When gaseous InMe(OSiMe3) (name: methyl(trimethylsiloxo)indium) is calculated with ωB97M-V//ωB97X-D3(BJ), the In 5s share of the orbital emptied by vertical ionization is 33 %, the In 5p share of the orbital emptied by vertical ionization is 25 %, the C 2p share of the orbital emptied by vertical ionization is 19 %, the O 2p share of the orbital emptied by vertical ionization is 11 %, the share of the orbital emptied by vertical ionization that lies outside the free atoms' occupied shells is 7 % and the root-mean-square radius of the orbital emptied by vertical ionization is 2.0 Å.